Calculated properties

At the r2SCAN ΔSCF on HSE06 geometries level, a Si atom (bonded to 2 O at 1.56 to 1.65 Å, 1 H at 1.81 Å and 1 C at 1.82 Å; 2.2 Å from the defect's centre; 0.8 Å into the amorphous SiO2 from the interface) at an O vacancy (charge +2; 0.6 Å into the amorphous SiO2 from the interface) in a stack of SiO₂/4H-SiC(112̄0) (remark: atoms' shifts narrowly missed their lab check; one small model of the interface; a final state kept from drawing electrons into an empty level; the frozen core made Si's shifts 12% too large in test molecules; includes this model's interface dipole) shows a Si 2p CLS vs. the mean BE inside defect-free 4H-SiC of 3.12 eV. According to r2SCAN ΔSCF on HSE06 geometries, a Si atom (bonded to 1 H at 1.52 Å, 1 O at 1.65 Å and 2 Si at 2.33 to 2.34 Å; bonded to the added H; 1.3 Å into the Si from the interface) at a regular Si-Si bond with added H and OH (charge 0; 1.0 Å into the Si from the interface) in a stack of nitrided Si(001)/SiO₂ stack (remark: atoms' shifts narrowly missed their lab check; one small model of the interface; the frozen core made Si's shifts 12% too large in test molecules) has a ΔEB(Si 2p) relative to the same atom in the defect-free system of 0.13 eV. According to r2SCAN ΔSCF on HSE06 geometries, a Si atom (bonded to 2 O at 1.63 Å and 2 N at 1.71 to 1.78 Å; bonded to the added O; 4.1 Å into the amorphous Si4O5N2 from the interface) at a Si dangling bond (backed by two N and one O) with added OH (charge 0; 4.2 Å into the amorphous Si4O5N2 from the interface) in a stack of Si4O5N2 on Si(001) (remark: atoms' shifts narrowly missed their lab check; one small model of the interface; the frozen core made Si's shifts 12% too large in test molecules; includes this model's interface dipole) has a Si 2p core-level shift relative to the mean binding energy inside defect-free Si of 3.57 eV. According to r2SCAN ΔSCF, Au in an interstitial position (Auᵢ) in 4H-SiC (4H polytype, charge +1, on the Si site with 4 C at 1.89 to 1.90 Å, atom: Si with 4 C at 1.83 to 1.95 Å, 1 Au at 2.27 Å and 5 Si at 2.41 to 2.56 Å, part of the defect) (remark: such values missed their lab check; the frozen core may make Si's shifts 10 to 20% too large) has a Si 2p core-level binding energy shift relative to the average over Si sites in the perfect crystal of 1.75 eV, an initial-state component of the Si 2p XPS chemical shift, referenced to the mean of all silicon sites in the defect-free crystal of 1.96 eV and a core-hole screening component of the Si 2p XPS chemical shift with respect to the mean over silicon sites in the defect-free crystal of -0.21 eV.